With HSE06, we obtain for Pd<sub>2</sub>Si (Fm-3m) (remark: doubtful: it includes the strain energy of another functional's geometry) an E − E(P-62m) of 129.6 meV atom⁻¹.